First-principles data

compound  case  method  remark  result
V_Ga near the Al2O3/In0.5Ga0.5As(001) interface with As termination  site 5.4 Å inside In0.5Ga0.5As from interface 1, where the upper (001) face of In0.5Ga0.5As, terminated by As, meets Al2O3, with 4 As nearest neighbours  HSE06  one site in one model; a metastable level; this method missed its lab check  optical (vertical) defect level for charge -2 → -3, referenced to the valence band edge of In0.5Ga0.5As 0.82 eV; Franck-Condon relaxation energy in charge state -3 after the vertical transition from -2 0.30 eV; optical (vertical) defect level for charge -3 → -2, referenced to the valence band edge of In0.5Ga0.5As 0.37 eV; Franck-Condon relaxation energy in charge state -2 after the vertical transition from -3 0.15 eV; configuration coordinate displacement ΔQ for the -2/-3 transition 4.6 amu^½ Å
V_As near the interface of coherently strained In0.5Ga0.5As on InP(001)  9.6 Å into In0.5Ga0.5As from interface 2, local environment 2 Ga + 2 In  HSE06  one site in one model; one charge is only metastable; this method missed its lab check; includes rebonding  optical (vertical) defect level for charge +2 → +1, referenced to the valence band edge of In0.5Ga0.5As 0.13 eV; Franck-Condon relaxation energy in charge state +1 after the vertical transition from +2 0.69 eV; configuration coordinate displacement ΔQ for the +2/+1 transition 8.1 amu^½ Å